Calculated properties

HfB2 (P6/mmm), Ti migration by the vacancy mechanism, on Hf's site, paired with a vacancy of Hf by optB86b-vdW on r²SCAN geometries (remark: not checked against measurements; activation energies built on it missed their lab check) → barrier to migration parallel to the (001) plane 6.19 eV, upper-bound activation energy for migration in three dimensions 8.79 eV, highest saddle-point energy for solute jumps, relative to the most stable solute–vacancy pair 5.60 eV
monoclinic HfO2 (P21/c), C on O's site next to La on Hf's site, in its lowest form at each charge by HSE06 (remark: the supercell may bias an open shell's anisotropy; it may have changed its form; not checked against measurements) → (0/-1) charge transition level above the VBM at -2% biaxial strain in the (001) plane 3.446 eV
protolytic elimination of HF from Mo(OH)2F4 + H2O to form Mo(OH)3F3 in the gas phase by ωB97M-V//ωB97X-D3(BJ) (remark: this method missed its lab check on transition metals' reaction enthalpies) → heat of reaction ΔH at 298 K 17.6 kJ/mol, reaction Gibbs free energy (T = 100 °C, p = 1 bar) 21.3 kJ/mol, reaction Gibbs free energy (T = 200 °C, p = 1 bar) 22.2 kJ/mol, reaction Gibbs free energy (T = 300 °C, p = 1 bar) 22.9 kJ/mol, reaction Gibbs free energy (T = 400 °C, p = 1 bar) 23.5 kJ/mol
layered hexagonal phase of GaN with a lutetium cation fraction of 33.3%, constrained to stay flat, εxx = εyy = +3% referred to the wurtzite phase's (0001) plane, one SQS realization, Ga32Lu16N48 by r²SCAN+rVV10 → average QTAIM atomic charge of Ga 1.65 e, average QTAIM atomic charge of Lu 1.95 e, average QTAIM atomic charge of N -1.75 e
gaseous SnCl3(OtBu), name: (tert-butoxo)trichlorotin by G0W0@ωB97X-D3(BJ)//ωB97X-D3(BJ) (remark: not checked against measurements) → negative of the energy of occupied level 20 relative to vacuum, counted from the highest, degenerate levels grouped 30.7 eV
bare silicon (001) surface with a 2×1 reconstruction, gain peak (mostly the scissor of PH2 bonded to Si) in the infrared difference spectrum (after less before, reacting groups only, field normal to the surface, 20 cm-1 line width) of the step PH3(g) → PH2* + H* (at the two atoms of one dimer (bare Si and bare Si)), cell covering 2.4 square nanometres by r²SCAN+rVV10 (remark: not checked against measurements; the product may have lower forms) → per-cell gain in infrared absorption intensity, given as that of one equally tall line 2.1 km/mol
a-Al2O3 between two W(110) contacts (6.2 extra O/nm²), O atom (bonded to 3 Al at 1.82 to 1.88 Å; 2.8 Å from the defect's centre; 3.3 Å into the amorphous Al2O3 from the electrode's outer plane) at interstitial O (1.3 Å outside the electrode's outer plane) in a stack by PBEsol ΔSCF on r²SCAN geometries (remark: atoms' shifts narrowly missed their lab check; one small model of the interface; the stack has a lower, rebuilt form; the oxide's binding energies are probably too high) → O 1s XPS peak position in binding energy (EF = 0, calibrated to one measured peak) 531.70 eV
near-interfacial C-site Si in the SiO2/4H-SiC(1-100) system, 4H-SiC side of interface 2, depth 2.1 Å, site with 4 Si neighbors by TASK (remark: one site in one model; shallow levels aren't counted; includes a wider rearrangement of the stack; its depth differs with its charge) → most stable defect charge state at the valence-band edge of 4H-SiC 2 e, stable charge state at the CBM of 4H-SiC 0.00 e
dissociation of [Mg(C6H5O2)(H2O)4]⁺ into [Mg(C6H4O2)(H2O)4] and H⁺ in aqueous solution, ligand, in any protonation state: catecholate by ωB97M-V/SMD//B3LYP-D4 with no outer waters and a literature proton hydration energy (remark: this method missed its lab check; the method's mean absolute error on like measurements is 4.1 log units) → dissociation constant (pKa, 25 °C) 7.8, standard reaction Gibbs energy at 25 °C 44.2 kJ/mol
polar Pca2₁ Hf0.5Zr0.5O2 with cation-site fractions of 6.25% Ga and 6.25% P, no applied stress, random alloy modelled by one Hf14Zr14Ga2P2O64 SQS, single-domain, axis convention: 1 the longest axis, 3 parallel to P on the fluorite-referenced branch by r²SCAN+rVV10 (remark: not checked against measurements) → elastic stiffness coefficient c11 (Voigt notation) 304 GPa, elastic stiffness coefficient c22 (Voigt notation) 329 GPa, elastic stiffness coefficient c33 (Voigt notation) 338 GPa, elastic stiffness coefficient c23 (Voigt notation) 134 GPa, elastic stiffness coefficient c13 (Voigt notation) 111 GPa, elastic stiffness coefficient c12 (Voigt notation) 118 GPa
a-InGaZnO (In:Ga:Zn = 2:1:3), O atom (bonded to 1 In and 3 Zn; 2.61 Å from the defect) at interstitial H (charge -1; as H on metal; nearest metals In at 1.8 Å, Zn at 2.4 Å, Zn at 2.5 Å, In at 2.8 Å and Zn at 3.0 Å) by r2SCAN (remark: not checked against measurements; a learned potential made the glass; usually not the lowest form at this charge; without the cell's charged background, about 0.2 eV higher per unit of positive charge; with the core hole its sign may differ) → initial-state O 1s core-level binding energy shift relative to the O average in the defect-free film 0.00 eV, defect-induced initial-state shift in the O 1s binding energy of the same atom -0.35 eV
ordered Ga0.125Al0.875N (Cm), substitutional Ir impurity at the Ga site (IrGa), ordered structure, atoms exchanged with the bulk elements by HSE06 (remark: a hybrid suits this metal reservoir poorly; not checked against measurements) → formation energy at the VBM for charge state -2 13.00 eV, formation energy at the VBM for charge state -3 18.00 eV
pristine (111) facet of Ir, ordered monolayer of the carboxylic acid C13H10O2 (R-COOH → RCOO* + ½ H2, R = biphenyl-4-yl), 5.24 molecules/nm², 2 per cell by BEEF-vdW on rev-vdW-DF2 geometries (remark: not checked against measurements) → work function of the unfunctionalized surface 5.72 eV
protolytic elimination of HBr from TaHBr4 + H2 to form TaH2Br3 in the gas phase by CCSD(T)//ωB97X-D3(BJ) (remark: the same calculation in ωB97M-V missed its lab check on activation energies; the saddle lies below the separated products; its basis overbinds saddles with such heavy atoms, so the barrier is probably too low) → activation enthalpy ΔH‡ at 298 K for the singlet pathway from isolated reactants 127.3 kJ/mol
one Pd atom filling a single Rh vacancy 0.2 Å beneath the Al/Rh-terminated (110) facet of RhAl by rev-vdW-DF2 → Pd height above the topmost atoms of the clean surface -0.13 Å, shift of Pd from its lattice site 0.06 Å, minimum Pd–Al interatomic distance 2.55 Å, minimum Pd–Rh interatomic distance 2.97 Å, atoms-in-molecules (AIM) charge of palladium -1.45 e, largest atomic displacement in the host lattice 0.05 Å
zinc-blende gallium monoarsenide, interstitial Au atom (Au_i), charge +1, atom: Ga with 4 As at 2.40 to 2.68 Å and 1 Au at 2.54 Å, 2.5 Å from the defect by PBEsol ΔSCF on r²SCAN geometries (remark: such values missed their lab check, which had only other elements; one k-point can split like atoms by about 0.3 eV) → ΔBE(Ga 2p) vs. defect-free bulk 0.33 eV
normal spinel magnesium aluminium oxide, substitutional K impurity at the Mg site (KMg) by r²SCAN with HSE06 band edges + a polaron self-interaction correction (remark: such peaks were too low in GaN; this method missed its lab check on levels) → luminescence peak if a centre of charge 0 captures an electron radiatively 3.40 eV
the reaction Ti(C6H6)2* → Ti(cyclo[CCHCHCHCHCH])(C6H6)* + H* on Si/Ti-terminated C54-TiSi2(131) (axes a < b < c) by optB88-vdW//rev-vdW-DF2 (remark: the same calculation in rev-vdW-DF2 missed its lab check; the barrier may be too low, as DFT didn't follow the whole path) → forward barrier Ea,fwd, referenced to the adsorbed reactant 0.59 eV, energy of the activated complex relative to the reactant in the gas phase -0.90 eV
β-Si3N4(0001) with NH2 and NH coverages of 6.0 and 6.0 nm⁻², band of the wag of NH2 bonded to Hf and Si (mixed with the rock of NH2 bonded to Si; the 3rd highest in wavenumber of 4 such; one mode per cell) at the reacting site after the step N-H* + HfBr4 → N-HfBr3* + HBr, cell covering 1.5 square nanometres by r²SCAN+rVV10 (remark: not checked against measurements; the product may have lower forms) → IR intensity per cell from the dynamic dipole normal to the surface 32 km/mol
Si–N bond cleavage by aqueous HF2⁻ in the silicon nitride cluster model SiF3-NHSiH3, 1 M etchant, 2 more waters treated explicitly, associative channel by ωB97M-V/C-PCM//B3LYP-D4 (remark: this method missed its lab check; a deeper minimum may come first, from which it would be higher; ωB97M-V's Si-N barriers are far below those from measured etch rates) → maximum Gibbs energy rise from the reactants or any minimum to a later transition state at 25 °C 26.4 kJ/mol, log₁₀(k_TST/s⁻¹) per bond (25 °C, [etchant] = 1 M) 8.2
an extra Ir atom in amorphous AlN, charge -1, mean over cells' lowest sites by r2SCAN (remark: this method missed its lab check; a learned potential made the glass) → minimum interatomic distance to Ir 2.12 Å
(0001)-oriented wurtzite Al0.67Sc0.33N between shorted (111)-oriented aluminum electrodes, 8 cation planes thick, ordered alloy with zigzag chains of the rarer cation, fcc Al strained to fit the film, abrupt single-domain model, polarized from bottom to top, with one N vacancy in the outermost layer at the top interface, one per 55 Å², neutral cell, planes counted from the interface that the polarization points away from by r²SCAN+rVV10 (remark: not checked against measurements; an electrode reconstructed) → out-of-plane polar off-centering of cations relative to anions in cation plane 7 0.49 Å, out-of-plane polar off-centering of cations relative to anions in cation plane 8 0.58 Å
bare RuO2(110), etch step NF3(g) → F (on 1 Ru) + NF2 (on 1 Ru) (NF3 breaking its N-F bond), 1.18 nm² cell by r²SCAN+rVV10 (remark: r2SCAN+rVV10's magnetism here may be an artefact) → QTAIM charge of the reacting Ru atom in the transition state 1.78 e, QTAIM charge of the reacting N atom in the transition state 0.67 e, QTAIM charge of the reacting F atom in the transition state -0.37 e
clean anatase TiO2(101), C atom (bonded to 3 H and C) of intact adsorbed acetic acid, coverage = 0.86/nm2 by PBEsol ΔSCF on r²SCAN+rVV10 geometries → C 1s binding energy (referenced to the vacuum level of the adsorbate-free surface, calibrated to one measured line) 291.07 eV